Ti2WSi6, (100) film, about 8 Å thick ({001} on the underlying tetragonal axes) | PBEsol | vacuum work function 4.24 eV
CrCuBr$_{4}$ [P2/m, monoclinic], Te at the Br position (Te$_{\mathrm{Br}}$) (next to 1 Cr and 2 Cu), sublattice concentration 1/16 | rVV10 | DOS near E$_{F}$ (about ±0.4 eV) 0.491 states/eV per atom | spin polarisation near the Fermi level 59.46 % | net spin magnetic moment per cell 11 Bohr magnetons | largest local spin magnetic moment μ$_{spin}$ 2.905 Bohr magnetons
ScYO$_{3}$(010) surface [P2$_{1}$/m, monoclinic], 3.7 Å thick | PBEsol | VBM depth below vacuum 5.33 eV
TiSi(010) surface [Cmmm, orthorhombic], 10.3 Å thick | r2SCAN+rVV10 | DOS near E$_{F}$ (about ±0.2 eV) 0.679 states/eV per atom
Ga3PAs2 [P63mc] | PBEsol | volume 21.8 Å^3/atom
CuZrSi$_{2}$ [P4/nmm, tetragonal], Ta at the Zr position (Ta$_{\mathrm{Zr}}$), Ta doping level: 25% | r2SCAN | a-axis length 3.653 angstrom | unit-cell parameter c 9.006 angstrom | average of the 12 shortest interatomic distances from the doping site 2.813 angstrom | volumetric strain based on volume per atom -2.911 %
Ge-I(111) surface, H-passivated thin film, t = 19.7 Å | WC | VBM depth below vacuum 4.30 eV
In$_{4}$Se$_{3}$S [Cm, monoclinic], freestanding sheet, layer count 1 | r2SCAN+D3(BJ) | electron effective mass m* 0.22 m0
SnHfSi$_{2}$O$_{8}$ [I$\bar{4}$m2, tetragonal], In at the Si position (In$_{\mathrm{Si}}$) (site 1 of 2), In doping level: 12.5% | PBEsol (remark: doubtful: the moment doesn't fit the electron count, so bands are partly filled on this k-mesh) | net spin magnetic moment per cell 0.867 Bohr magnetons | largest local spin magnetic moment μ$_{spin}$ 0.050 Bohr magnetons
Ge2STe [Cm], (010) surface, 12.1 Å film | PBE | surface energy per unit area 0.22 J m-2
MnBi [P63/mmc], (11-20) surface, 6.3 Å film | PBEsol | surface energy per unit area 0.95 J m-2
GaPd$_{2}$Sb(100) surface [Pmn2$_{1}$, orthorhombic], 5.6 Å thick | PBEsol | vacuum work function 4.63 eV
Al$_{2}$In$_{3}$P$_{3}$As$_{2}$(11$\bar{2}$0) surface [R3m, rhombohedral], 8.3 Å thick | WC | electron affinity χ 3.88 eV
PtPdSi2 [Pmc21] | optB86b-vdW | theoretical band gap E$_{g}$ 0.00 eV
SnO$_{2}$(0001) surface [P3$_{2}$21, trigonal], 8.4 Å thick | MACE-MPA-0 (machine-learned potential) | surface energy per unit area 0.30 J m-2
HfZnO$_{3}$ [R3c, rhombohedral] | PBE | bulk modulus B 164 GPa